{"formula": "Li8Ta7VO24", "sg": "P1", "xc": "r²SCAN", "atomic volume [A^3/atom]": 10.1}
{"formula": "Cu7Zn4Ge", "sg": "P-1", "xc": "r²SCAN", "atomic volume [A^3/atom]": 12.4}
{"formula": "NaAu2Zn9", "sg": "I41/amd", "xc": "r²SCAN", "atomic volume [A^3/atom]": 16.4}
{"formula": "rhombohedral GeSb2Te4", "xc": "r2SCAN+rVV10", "atomic volume [A^3/atom]": 31.0}
{"formula": "TaPd8", "sg": "I4/mmm", "xc": "OFR2", "atomic volume [A^3/atom]": 14.8}
{"formula": "Hf5TaC4", "sg": "C2/m", "xc": "LDA", "atomic volume [A^3/atom]": 13.8}
{"formula": "PdZnIn", "sg": "Pnma", "xc": "r2SCAN+rVV10", "atomic volume [A^3/atom]": 16.7}
{"formula": "TaW", "sg": "Fd-3m", "xc": "BEEF-vdW", "atomic volume [A^3/atom]": 17.1}
{"formula": "SrAg2Se2", "sg": "P-3m1", "xc": "r²SCAN", "atomic volume [A^3/atom]": 24.8}
{"formula": "Y3IrO", "sg": "Cmcm", "xc": "r2SCAN+rVV10", "atomic volume [A^3/atom]": 20.1}
{"formula": "MnAlCl6", "sg": "P1", "xc": "r2SCAN+rVV10", "atomic volume [A^3/atom]": 22.6}
{"formula": "Nb4MoSb4", "sg": "I4/m", "xc": "r²SCAN", "atomic volume [A^3/atom]": 21.2}
{"formula": "Pd6Au5Bi", "sg": "Immm", "xc": "r²SCAN", "atomic volume [A^3/atom]": 16.8}
{"formula": "Pb2SnO4", "sg": "P42/mbc", "xc": "r²SCAN", "atomic volume [A^3/atom]": 17.6}
{"formula": "NaCuIn4", "sg": "Cmcm", "xc": "r²SCAN", "atomic volume [A^3/atom]": 23.0}
{"formula": "Ca2NbO4Br", "sg": "Pbcm", "xc": "r²SCAN", "atomic volume [A^3/atom]": 16.9}